Simulation summary

Task: estimate the LDA (VWN) result for defect antifluorite CoLi$_6$O$_4$.
Answer: magnetic moment per atom 0.27 μB per atom